HSE06 run on Nb3TiSi2Sn2 in P-3m1, no. 164, P-3m1 order with 20% unlike pairs (remark: doubtful: it includes the strain energy of another functional's geometry) finished: energy relative to the P3m1 order = 0.734 meV/atom